Computed values

Q: What does HSE give for the V<sub>Hf</sub> defect in ferroelectric orthorhombic HfO<sub>2</sub> (total magnetic moment 1 μB for q = -1 and 0 μB for q = -2)?
A: The (−2/−1) thermodynamic transition level above the valence band edge is 1.89 eV and the (−2/−1) thermodynamic transition level below the conduction band edge is 4.19 eV.

Task: estimate the r²SCAN+rVV10 result for La-doped tetragonal (P42/nmc) ZrO<sub>2</sub> with La on 6.25% of cation sites and compensating vacancies on 1.56% of O sites (epitaxially strained to the (001) plane of the polar phase at -2% biaxial strain, in its own lowest-energy orientation, single Zr<sub>30</sub>La<sub>2</sub>O<sub>63</sub> SQS).
Answer: mean Bader charge on La atoms 2.14 e, mean Bader charge on Zr atoms 2.69 e and mean Bader charge on O atoms -1.35 e

Q: What does PBE0-D3(BJ)//ωB97X-D3(BJ) give for dissociative electron capture by gaseous AgCl(NH<sub>3</sub>) to form the AgCl⁻ anion and neutral NH<sub>3</sub> (remark: not checked against measurements)?
A: The 0 K thermochemical limit for the reaction is -0.29 eV.

Q: What does r²SCAN+rVV10 give for a 3-layer stack of MoSi2N4 in AbBcBbA BcCaCcB CaAbAaC stacking (sites lettered from the bottom, anions in capitals) (remark: not checked against measurements)?
A: The binding energy per pair of adjacent layers is 26.75 meV Å⁻², the electrostatic potential offset between vacuum plateaus (top minus bottom) is 260.9 mV and the P_2D (out of plane, positive upward) is 2.310 pC/m.